{"compound": "Ti2Te3", "space_group": "R-3m, No. 166", "method": "rVV10", "density of states within about 0.2 eV of the Fermi level [states/eV per atom]": 1.045, "spin polarisation near the Fermi level [%]": 74.56, "largest spin moment on one atom [μB]": 0.826}
{"compound": "L21 HfNi2Al", "method": "PBEsol", "density of states within about 0.2 eV of the Fermi level [states/eV per atom]": 0.709, "mean Fermi velocity [10⁵ m/s]": 3.821, "Drude plasma energy (mean over directions) [eV]": 4.717, "resistivity times mean free path, ρλ (mean over directions) [10⁻¹⁶ Ω m²]": 9.467}
{"compound": "TaAu5", "space_group": "C2/m, No. 12", "method": "optB86b-vdW", "density of states within about 0.2 eV of the Fermi level [states/eV per atom]": 0.398}
{"compound": "MnP-type PtGe", "space_group": "Pnma", "system": "+3% biaxial strain in the (001) plane", "method": "r2SCAN+D3(BJ)-ATM", "density of states within about 0.2 eV of the Fermi level [states/eV per atom]": 0.228, "energy relative to the unstrained cell [meV/atom]": 20.52, "mean in-plane stress, positive in tension [GPa]": 6.472}
{"compound": "SrCuO2", "space_group": "Cmcm", "system": "-1% biaxial strain in the (010) plane", "method": "r2SCAN+SOC", "remark": "doubtful: a missing or small moment may come from starting with too little spin, or none", "density of states within about 0.2 eV of the Fermi level [states/eV per atom]": 0.169}
{"compound": "TiNb2AlC3", "space_group": "R3m, No. 160", "method": "PBEsol", "density of states within about 0.2 eV of the Fermi level [states/eV per atom]": 0.617}
{"compound": "WAlS4", "space_group": "Cmmm, No. 65", "system": "shear strain of +3.6% between the [100] and [001] directions", "method": "PBEsol", "density of states within about 0.2 eV of the Fermi level [states/eV per atom]": 0.600, "energy relative to the unstrained cell [meV/atom]": 5.105, "shear stress [GPa]": 2.419}
{"compound": "B2 PdCu", "method": "HSE06", "density of states within about 0.2 eV of the Fermi level [states/eV per atom]": 0.195, "mean Fermi velocity [10⁵ m/s]": 10.44}
{"compound": "Ti2S", "space_group": "P63/mmc, No. 194", "method": "r2SCAN", "density of states within about 0.2 eV of the Fermi level [states/eV per atom]": 0.691, "Drude plasma energy (mean over directions) [eV]": 1.956, "Drude plasma energy (in the basal plane) [eV]": 1.929, "Drude plasma energy (along c) [eV]": 2.009, "resistivity times mean free path, ρλ (mean over directions) [10⁻¹⁶ Ω m²]": 27.41, "resistivity times mean free path, ρλ (in the basal plane) [10⁻¹⁶ Ω m²]": 26.28}
{"compound": "WVSiGe3", "space_group": "Amm2, No. 38", "method": "HSE12+SOC", "density of states within about 0.2 eV of the Fermi level [states/eV per atom]": 0.261}
{"compound": "AgSb3", "space_group": "P4/mmm, No. 123", "method": "r2SCAN", "density of states within about 0.2 eV of the Fermi level [states/eV per atom]": 0.465, "mean Fermi velocity [10⁵ m/s]": 9.674, "Drude plasma energy (mean over directions) [eV]": 7.981, "Drude plasma energy (in the basal plane) [eV]": 9.010, "Drude plasma energy (along c) [eV]": 5.360, "resistivity times mean free path, ρλ (mean over directions) [10⁻¹⁶ Ω m²]": 10.10}
{"compound": "LaCrSi2", "space_group": "Cmcm", "method": "HSE12s", "remark": "not the ground state", "density of states within about 0.2 eV of the Fermi level [states/eV per atom]": 0.358, "spin polarisation near the Fermi level [%]": 15.49, "largest spin moment on one atom [μB]": 4.046}